| crystal | symmetry | case | functional | remark | computed energy gap [eV] | expt. |
|---|---|---|---|---|---|---|
| Ba5SnS6 | C2/m | (010) surface, 6.6 Å film | hybrid DFT (HSE06) | - | 1.49 | - |
| Sr2AuN | R-3m | - | HISS | - | 1.34 | - |
| Pd$_{3}$Mn$_{2}$ (001) surface | I4/mmm | d$_{slab}$ = 15.5 Å | DFT (PBEsol) | not the ground state | 0.00 | - |
| PtNiO$_{3}$ | R$\bar{3}$ | - | HISS | not the ground state | 4.20 | - |
| ZrHf$_{3}$S$_{4}$Te$_{4}$ | Pm | free-standing 2D crystal, 1L | rev-vdW-DF2 | - | 0.00 | - |
| Cu$_{2}$GeSe$_{3}$ (copper germanium selenide) | Cmc2$_{1}$ | (100) facet, d$_{slab}$ = 11.7 Å | HSEsol | - | 1.33 | bulk Cu2GeSe3 (monoclinic): band gap 0.78 eV |
| Pd$_{2}$ErSi$_{2}$ | I4/mmm | - | HSE12s | - | 0.00 | - |
| Pd$_{2}$Sr$_{3}$Ge$_{4}$ (110) surface | C2/m | d$_{slab}$ = 7.8 Å | hybrid DFT (HSE06) | - | 0.00 | - |